PBEsol gives CuAl2AsSe2 (I-4m2) a Debye characteristic temperature from elastic data of 317.0 K.